Formula	Space group	Case	Method	Remark	Strain derivative of the defect formation energy, dE_f/dε, for biaxial tension in the (001) plane, q = -1, E_F at the VBM [meV/%]	dE_f/dε (uniaxial stress ∥ [100], tensile ε > 0, q = -1, E_F = E_VBM) [meV/%]
theta-Al2O3	C2/m	pair made of a vacancy on the O sublattice and a vacancy on the O sublattice, in its lowest form at each charge	DFT-r2SCAN	the supercell may bias an open shell's anisotropy; not checked against measurements	26	-13